The (11-20) surface of TaVN2 (P-6m2) (8.5 Å film) was studied in r2SCAN, where its net magnetic moment μ equals 0.17 μ_B/atom.
The (110) surface of CoFe (Pm-3m) (9.9 Å film) was studied in PBE, where its net magnetic moment μ equals 2.21 μ_B/atom.
RhCo (#187) was studied in vdW-DF-cx, where its net magnetic moment μ equals 1.08 μ_B/atom.
A (10-10) film of CrGeTe2 (about 11 Å thick (on the ordered crystal's own axes), with Se for the outermost Te) was studied in PBEsol (remark: doubtful: the cell may not be fully relaxed), where its net magnetic moment μ equals 0.99 μ_B/atom.
Within PBE, a film, in (010) orientation, of FeSb2 (approximately 13 Å thick, with Sn on the outermost Sb sites) is found to have a net magnetic moment μ of 0.34 μ_B/atom.
HfNb2TiO8 (#35) was studied in optB88-vdW+U, where its net magnetic moment μ equals 0.17 μ_B/atom.
The (010) surface of FeCoB2 (#11) (7.5 Å slab) was studied in PBE, where its net magnetic moment μ equals 0.27 μ_B/atom.
Within LDA, NbMnGe (#189) is found to have a net magnetic moment μ of 0.19 μ_B/atom.
EuAg4Au (#65) was studied in r2SCAN, where its net magnetic moment μ equals 1.20 μ_B/atom.
A film, in (0001) orientation, of Co (approximately 12 Å thick, with Rh on the outermost Co sites) was studied in PBE, where its net magnetic moment μ equals 1.27 μ_B/atom.
Within PBEsol, a (110) film of NiAl (about 10 Å thick, with Fe for the outermost Al) is found to have a net magnetic moment μ of 0.69 μ_B/atom.
A film, in (010) orientation, of WZrSi2 (thickness ≈ 10 Å, indices referred to the ordered cell, V substituted for the outermost Zr) was studied in PBE, where its net magnetic moment μ equals 0.17 μ_B/atom.